First-principles data

Nb2Se3 (#11) by r²SCAN => elastic modulus c46 12.7 GPa
La8MgAg2 (#12) by r²SCAN => elastic modulus c44 17.5 GPa, elastic modulus c55 10.5 GPa, elastic modulus c66 15.1 GPa, elastic modulus c15 -3.7 GPa, elastic modulus c25 3.2 GPa, elastic modulus c35 -5.3 GPa
NiMnP2O7 (#5) by r2SCAN+U => elastic modulus c46 0.6 GPa
Sc3RhIr2 (#123) by r²SCAN => elastic modulus c11 258 GPa, elastic modulus c12 126 GPa, elastic modulus c13 126 GPa, elastic modulus c33 261 GPa, elastic modulus c44 76.9 GPa, elastic modulus c66 79.4 GPa